crystal & symmetry & case & measured & functional & result \\
\hline
beta-BMo & Cmcm, orthorhombic & +0.8% biaxial strain in the (001) plane & unstrained BMo (β, Cmcm): band gap = 0 eV (metallic, no gap) & hybrid DFT (HSE06) & computed energy band gap 0.00 eV \\
monoclinic La3S3Sc2Se3Y & Cm, monoclinic & - & - & DFT (r2SCAN) & minimum optical phonon frequency ω_min at the Γ point (imaginary modes negative) 84.92 1/cm \\
stannite CuGaSe4Zn2 & - & - & - & r2SCAN+SOC & computed energy band gap 1.00 eV \\
trigonal C5Si3TiW & P3m1, trigonal & - & - & PET-OMat-S (machine-learned potential) & formation energy from the elements 0.04 eV per atom \\
rhombohedral ordered Ba0.5Sr0.5Te & R-3m, rhombohedral & +3% uniaxial strain along [11-20] & - & optB86b-vdW & computed minimum direct energy gap 2.036 eV \\
hexagonal AlW & P6_3/mmc, hexagonal & - & - & DFT (r2SCAN) & volume per atom 15.4 Å³ per atom \\
In3Al2P2Sb3 & R3m & +3% biaxial strain in the (0001) plane & - & GAM & volume per atom 31.8 Å³ per atom \\
rutile O2Sn & P4_2/mnm, tetragonal & -3% uniaxial strain along [001], other dimensions held & O2Sn (P42/mnm): band gap = 3.5 eV (n-type electrode) & DD-RSH-CAM & computed energy band gap 4.56 eV \\
tetragonal MgTe3Zn2 & P-4m2, tetragonal & - & - & DFT-PBEsol & volume per atom 29.6 Å³ per atom \\
trigonal Li3S3Sc2Te3Y & P31m, trigonal & - & - & MS2 & mixing enthalpy with respect to P3m1 LiYSTe and P3m1 LiScSTe 4.662 meV/atom \\
monoclinic CdMgS2Te3Zn3 & Cm, monoclinic & - & - & WC & conduction-band effective mass 0.12 m₀ \\
monoclinic CH2As4 & Pm, monoclinic & - & - & rVV10 & volume per atom 18.1 Å³ per atom \\